DFT results

1. Ti4S2Te5Se, sheet: GGA-PBEsol (remark: doubtful: it includes the strain energy of another functional's geometry) ΔE_mix vs. isostructural 2D Ti2SSe3 and 2D Ti2STe3 -1.412 meV per atom